Calculated properties

Ag12Sn2BiPb in I4/mmm, no. 139 by MACE-MPA-0 (machine-learned potential) => B0 62 GPa